Within HSE06, orthorhombic Tl₂RuO₄ [Pnma] is found to have a computed VBM–CBM gap of 2.0 eV.

trigonal K₂LiCoH₆ [P-3m1] was studied in r²SCAN's harmonic phonons, and in part a learned potential's expansion of a structure that it relaxed and DFT didn't, where its band-gap ZPR with r2SCAN phonons equals -777 meV, its band gap renormalization at 300 K relative to the static lattice (r2SCAN phonons) equals -984 meV and its temperature derivative of the energy gap at T ≈ 300 K, with r²SCAN phonons equals -1.014 meV/K.

tetragonal CsNaIn₂Te₄ [P4/mcc] was studied in r²SCAN+rVV10, where its net spin moment equals 0.0 μB per atom.

Within a switching path (energies and Berry phases in r²SCAN+rVV10), monoclinic BaLaInSe₄ [P2₁] is found to have an intrinsic coercive field of 7.4 MV/cm.

Within r²SCAN+rVV10, trigonal Pb₄SbP₃ [P-3] is found to have an E_f of 0.0 eV atom⁻¹.

rhombohedral InAsF₆ [R-3] was studied in r²SCAN+rVV10, where its E_f equals -2.3 eV atom⁻¹.

Within r2SCAN, the (20-21) surface of BaRu3Ge2 [P6/mmm] is found to have an electron work function of 3.4 eV.

cubic Y₆Al₂C(110) surface [Fm-3m] was studied in r2SCAN, where its electron work function equals 3.3 eV.

Within r²SCAN+rVV10, orthorhombic Cs₂Tl₂PtSn₂Te₉ [Fmmm] is found to have a G-modulus of 13 GPa and an E of 34 GPa.

The (100) surface of GeSe [Cmc21] was studied in r²SCAN+D4, where its E_surf equals 0.2 J/m².

cubic Rb₄Au₃Br [Im-3m] (temperature: 300, carriers: holes, doping: 19) was studied in r2SCAN, where its best-to-worst-axis S²σ ratio at 300 K from AMSET, at the hole concentration that maximises the best-axis S²σ equals 1.0, its maximum p-type thermoelectric figure of merit at 300 K (assumed κ_L) equals 0.09, its deformation potential E_def of the valence band equals 1.0 eV, its electronic dielectric constant supplied to AMSET equals 4.5 and its ε_static as supplied to AMSET equals 8.2.

Within r2SCAN, Pd19Pt2Au6O30 [Cmmm] is found to have a volume per atom of 13 Å^3/atom.

NiPdO2 [Pmna] was studied in r²SCAN+U with the gap of HSE06, with independent particles, where its imaginary part of the film's refractive index at 365 nm equals 0.88 and its n_film(365 nm) equals 3.70.

cubic BaSrHgSn(110) surface [F-43m] was studied in r2SCAN, where its E_surf equals 0.6 J/m².

Y2Zr6N7 [Fm-3m] was studied in PBEsol, where its net spin moment equals 0.0 μB per atom.

Within r2SCAN, monoclinic Li₅SiSb₄(20-1) surface [C2/m] is found to have an E_surf of 0.4 J/m².